DFT results

Compound, Symmetry, System, Functional, Remark, E_vac − E_VBM [eV], experiment
α-cristobalite-like CO2, -, "(001) slab, t_film = 9.9 Å", DFT (r2SCAN), -, 9.45, -
monoclinic Ba2LaNbO6, C2/m, "(010) slab, t_film = 12.1 Å", DFT-PBEsol, -, 5.02, -
ilmenite LiNbO3, -, "(10-11) slab, t_film = 17.3 Å", vdW-DF2, -, 7.67, -
monoclinic GaAl4P4As, Cm, "(010) slab, t_film = 5.9 Å", HSE06@PBE, -, 5.98, -
WZ AlAs, -, "(10-10) slab, t_film = 13.9 Å", r2SCAN+D4, -, 5.62, AlAs (F-43m): ionisation energy 6 eV
fluorite CaF2, -, "(111) slab, t_film = 9.4 Å", DFT-PBEsol, -, 8.10, "CaF2 (Fm-3m): ionisation energy 11.96 eV (printed as work function, Fermi energy plus half the gap)"
WPBr, -, sheet, DFT (r2SCAN), doubtful, 3.25, -
rhombohedral Cd5SSe2Te2, R3m, "(11-20) slab, t_film = 6.7 Å", PBE+D3, -, 5.36, -
wurtzite SiGe, P6_3mc, "(10-10) slab, H-capped slab of thickness 16.9 Å", DFT-PBE, -, 4.30, -
orthorhombic Li2TaNbO6, Amm2, "(010) slab, t_film = 6.6 Å", DFT-PBE, -, 7.76, -
rhombohedral Mg2CdZn2S5, R3m, "(11-20) slab, t_film = 7.9 Å", DFT-PBEsol, -, 6.12, -
In4TeS3, -, 2D sheet, r2SCAN+D3(BJ), doubtful, 5.84, -
Ge2CO2, I-4m2, "sheet, 1 layer", DFT (LDA), -, 7.90, -
rhombohedral CdZnTe2, R3m, "(11-20) slab, t_film = 8.9 Å", DFT-PBEsol, -, 5.26, -
Zn2PCl, -, 2D sheet, DFT-PBEsol, doubtful, 4.08, -
SiO2, -, "(110)-oriented slab, thickness ≈ 9 Å", DFT-PBEsol, -, 7.74, -
monoclinic NiNbO4, P2/c, "(001) slab, t_film = 9.9 Å", optB88-vdW, -, 7.19, -
orthorhombic In2SeS, Pmn2_1, "(100) slab, t_film = 6.1 Å", BLYP+D3, -, 4.86, -
CuPt-ordered GaAlAs2, R3m, "(11-20) slab, t_film = 6.0 Å", DFT-PBEsol, -, 5.21, -
monoclinic InAlO3, C2/m, "(100) slab, t_film = 18.9 Å", PBE0@PBE, -, 8.20, -
Bi2PV3C6, -, 2D sheet, DFT (LDA), doubtful, 6.14, -
beta-Si3N4, P6_3/m, "(0001) slab, t_film = 5.8 Å", DFT (LDA), -, 6.49, -
orthorhombic HfO2, Pbca, "(001) slab, t_film = 10.1 Å", DFT-PBEsol, -, 7.24, -
HfSn2Se6, C2/m, "sheet, 2 layers", r2SCAN+rVV10, -, 6.16, -